Simulation summary

Al3As2PO12 in C2 (+1.6% uniaxial strain along [001], other dimensions held) was studied in PBE (remark: doubtful), where its hole mass (harmonic mean over directions) equals 7.418 m_e.
Within PBE+D3(BJ), AuInCl4 in C2/m (under 1 GPa pressure) (remark: doubtful) is found to have a hole mass (harmonic mean over directions) of 2.991 m_e.
Within PBE, a sheet of PbSnS2 (-0.75% biaxial strain in its plane) is found to have a hole mass (harmonic mean over directions) of 0.328 m_e, an energy relative to the unstrained cell of 0.947 meV/atom and a mean in-plane stress, positive in tension of -0.419 N/m.
Na2BiNbO6 in R3 (cell parameters taken from Na2TaNbO6) was studied in PBE, where its hole mass (harmonic mean over directions) equals 4.883 m_e.
GeSi5C6 in P3m1 (under uniaxial strain of +3% in the [11-20] direction, other dimensions fixed) was studied in PBE, where its hole mass (harmonic mean over directions) equals 0.591 m_e.
Within GFN1-xTB (tight binding), AlB5N6 in R32 ((0001) plane strained biaxially by -2%) is found to have a hole mass (harmonic mean over directions) of 1.159 m_e, an energy relative to the unstrained cell of 24.12 meV/atom and a mean in-plane stress, positive in tension of -19.59 GPa.
Within PBE, GeSi7 in R3m ((0001) plane strained biaxially by -2.25%) is found to have a hole mass (harmonic mean over directions) of 0.211 m_e.
Within r2SCAN, CsRbH2 in P4/mmm is found to have a hole mass (harmonic mean over directions) of 0.771 m_e.
Within revTPSS, a nanosheet of SnBiSbTe4 is found to have a hole mass (harmonic mean over directions) of 0.450 m_e.
Within LDA, GaAl3P2As2 in Pm (under uniaxial strain of +2.4% in the [001] direction, other dimensions fixed) is found to have a hole mass (harmonic mean over directions) of 0.234 m_e.
Within PBE+D3(BJ), InGa5PAs5 in Cm is found to have a hole mass (harmonic mean over directions) of 0.072 m_e.
Within r2SCAN, tetragonal ZrOS ((110) plane strained biaxially by -3.6%) is found to have a hole mass (harmonic mean over directions) of 0.509 m_e, an energy relative to the unstrained cell of 42.54 meV/atom and a mean in-plane stress, positive in tension of -14.52 GPa.
Zr3Ge3N8 in Imm2 (+2% uniaxial strain along [001], other dimensions held) was studied in PBEsol (remark: doubtful), where its hole mass (harmonic mean over directions) equals 2.383 m_e.
Within LDA, WMoS3Se in P3m1 is found to have a hole mass (harmonic mean over directions) of 0.729 m_e.
Within r²SCAN+rVV10, CdZnS2 in P-3m1 (remark: doubtful) is found to have a hole mass (harmonic mean over directions) of 1.034 m_e.
AlZr2NbO8 in I-4 was studied in r2SCAN (remark: doubtful), where its hole mass (harmonic mean over directions) equals 2.228 m_e.
Within rev-vdW-DF2, TeBr2 in P42/mnm is found to have a hole mass (harmonic mean over directions) of 0.577 m_e.
TiSiC2 in R3m ((0001) plane strained biaxially by -1%) was studied in PBEsol, where its hole mass (harmonic mean over directions) equals 1.377 m_e, its energy relative to the unstrained cell equals 3.064 meV/atom and its mean in-plane stress, positive in tension equals -4.225 GPa.
Within LDA, WMoO6 in Pm ((001) plane strained biaxially by -1%) (remark: doubtful) is found to have a hole mass (harmonic mean over directions) of 1.651 m_e.
MgY2Te4 in P-6m2 ((0001) plane strained biaxially by -1%) was studied in r2SCAN, where its hole mass (harmonic mean over directions) equals 0.726 m_e, its energy relative to the unstrained cell equals 1.620 meV/atom and its mean in-plane stress, positive in tension equals -0.635 GPa.
Within WC, Ga2Al2SbPAs2 in Aem2 is found to have a hole mass (harmonic mean over directions) of 0.161 m_e.
Bi2FeAlO6 in R3 ((11-20) plane strained biaxially by +0.8%) was studied in PBE (remark: doubtful), where its hole mass (harmonic mean over directions) equals 3.049 m_e.
Within PBE, α-NaVO3 is found to have a hole mass (harmonic mean over directions) of 6.055 m_e.
Within r2SCAN, LaY3O6 in R3 ((0001) plane strained biaxially by +2.4%) is found to have a hole mass (harmonic mean over directions) of 2.207 m_e.